Computed values

crystal & system & method & remark & log10 of the forward rate per second (at 125 °C) & log10 of the forward rate per second (at 400 °C) & log10 of the reverse rate per second (at 125 °C) & log10 of the reverse rate per second (at 400 °C) \\
\hline
Si dangling bond backed by two Si and one O near the SiO$_{2}$/Si$_{0.75}$Ge$_{0.25}$(001) interface, with the Si$_{0.75}$Ge$_{0.25}$ strained to Si & 0.7 Å into the Si0.75Ge0.25 from interface 2, total charge 0, reaction: Si-F → bare Si + F in a nearby bond & r2SCAN + transition-state theory with a kT/h prefactor & one path at one site in one model; a lower spin state wasn't relaxed; not checked against measurements & -21.9 & -7.4 & 4.6 & 8.2 \\